DFT results

We ran PBEsol ΔSCF on r2SCAN geometries on an oxygen-site vacancy next to an oxygen-site vacancy in baddeleyite-type HfO2 (charge -2, on the O site with 4 Hf at 2.14 to 2.25 Å, atom: Hf with 5 O at 2.07 to 2.33 Å, 2.0 Å from the defect) (remark: such values missed their lab check, which had only other elements; the ground state's spin is unsure; the frozen core may make Hf's shifts 10 to 20% too large) and found that its Hf 4f core-level shift (CLS) referenced to the ideal bulk crystal is -2.13 eV.

When one Ar atom in amorphous SiO2 network (passing through a ring of 9 Si and 9 O at one periodic cell's bottleneck, centred 2.57 Å from the nearest atom of the undisturbed structure, closest contact 2.78 Å between Ar of the gas and O of the glass) is calculated with r2SCAN+rVV10 (remark: a learned potential made the glass), the jump length across the barrier is 3.6 Å, the largest net atomic displacement in the glass network on barrier crossing is 0.2 Å, the ΔE‡ for that one hop from the shallower to the deeper site (coarser settings) is 0.14 eV and the single-jump Ea from the more stable side (coarser settings) is 0.36 eV.

We ran r2SCAN on a Ga atom (bonded to 4 O; 3.19 Å from the defect) at an O vacancy (charge +2; the missing O was bonded to 2 In and 1 Ga; nearest metals In at 2.4 Å, Ga at 2.5 Å, In at 2.6 Å, Ga at 3.2 Å and In at 3.4 Å) in amorphous InGaZnO4 of low density (5.24 g/cm³) (remark: such values missed their lab check; a learned potential made the glass) and found that its C_Q (e²qQ/h) of ⁷¹Ga is -22.4 MHz and its electric-field-gradient (EFG) asymmetry η is 0.65.

When platinum at a substitutional site in Ru (P63/mmc) is calculated with PBEsol + defect scattering theory, the Tr(Δρ0)/(3c) (c → 0) is 1.20 μΩ cm per at.%.

When a full inhibitor layer of isopropanol (bound by iPrOH → C3H7O* + H*, opening a bond of the surface) on amorphous Si3N4 with surface densities of 4.3 NH2 and 4.3 NH per nm² (inhibitor coverage 1.7 nm⁻² (molecules), 1.16 nm² cell) is calculated with r2SCAN+rVV10 (remark: this method missed its lab check on layers' densities and losses; one more molecule would fit; one patch of a glass that a learned potential made; sensitive to the site; the slab has a lower form; this layer may not form), the mean ΔE_rxn per molecule is -1.74 eV and the reaction energy for returning the most weakly bound molecule to the layer is -1.60 eV.

We ran HSE06 on r2SCAN geometries on an In atom (bonded to 5 O; 2.14 Å from the defect) at an O vacancy (charge +2; the missing O was bonded to 3 In; nearest metals In at 1.9 Å, In at 2.1 Å, In at 2.6 Å, Zn at 2.9 Å and Zn at 3.3 Å) in amorphous InZnO_x (In/Zn = 1/1) (remark: such values missed their lab check, which had only other elements; a learned potential made the glass) and found that its C_Q (e²qQ/h) of ¹¹⁵In is -174 MHz.

When the reaction RhCp(CO)2* → Rh(CO)2* + (Cp)* on Rh(111) precovered with 1.3 (Cp) per nm² (in-plane cell area 1.57 nm²) is calculated with harmonic transition-state theory on RPBE//rev-vdW-DF2 (remark: it may split as it lands; DFT didn't follow the whole path; may be too fast, as any rise to the separated fragments isn't counted), the log10 of the forward rate coefficient in s⁻¹ at 200 °C is 4.2, the log10 of the forward rate coefficient in s⁻¹ at 300 °C is 5.7 and the log10 of the forward rate coefficient in s⁻¹ at 400 °C is 6.7.

We ran r2SCAN+rVV10 with HSE06 band edges on zinc-site antimony in ZnTe (zinc telluride) (atoms exchanged with reservoirs of the pure elements) (remark: not checked against measurements) and found that its formation energy with the Fermi level at midgap is 2.77 eV and its energetically most favorable charge state, Fermi level halfway between VBM and CBM is 1 e.

We ran rev-vdW-DF2 on the band of the bend of OH bonded to two Al (mixed with the bend of OH bonded to two Al and Hf; the higher in wavenumber of 2 such; 5 modes per cell) at the reacting site after the step O-H* + HfI4 → O-HfI3* + HI on hydroxylated α-Al2O3(0001) surface with 15.3 bridging OH groups per nm² (in-plane cell area of 1.4 nm²) (remark: such values missed their lab check in r2SCAN+rVV10; the product may have lower forms) and found that its intensity-weighted centroid of the harmonic frequencies is 880 1/cm.

When an O atom (bonded to 3 Ga; to 3 Ga and 1 Zn without the defect; 2.54 Å from the defect) at an O vacancy holding one H (charge -1; as H on metal; the missing O was bonded to 2 Ga and 1 Zn; nearest metals Ga at 1.6 Å, Ga at 1.7 Å, Zn at 2.1 Å, Zn at 2.6 Å and Zn at 3.5 Å) in amorphous GaZnO_x (Ga/Zn = 1/2) is calculated with LAK on r2SCAN geometries (remark: such values missed their lab check; a learned potential made the glass; metals trap two of the electrons, and in HSE06 such forms are almost never as stable as charge +1), the ¹⁷O quadrupolar coupling constant C_Q is 5.05 MHz.

When a titanium-site vacancy in Ti5Si3 (titanium silicide) (P63/mcm) (6-fold m2m site) is calculated with PBEsol + dilute-defect thermodynamics (remark: the same calculation in r2SCAN missed its lab check on diffusion in compounds), the apparent defect formation energy at 300 °C, stoichiometric composition is 3.60 eV, the effective formation energy at 300 °C with 0.2 at.% excess Si is 2.73 eV and the effective formation energy at 300 °C with 0.2 at.% excess Ti is 4.14 eV.

When the aqueous cleavage of the Si-N bond of Si(NH2)3-NHSiH3 (a cluster model of silicon nitride) by NH2OH (by its O) (explicit solvation by 3 further H2O, 1 mol dm⁻³ etchant, by an associative mechanism) is calculated with LC-ωPBE-D3(BJ)/SMD//B3LYP-D4 (remark: this method missed its lab check; the change with temperature is unreliable; ωB97M-V's Si-N barriers are far below those from measured etch rates), the log10 of the reaction rate per bond in 1/s from the Eyring equation at 80 °C with 1 M etchant is 1.5.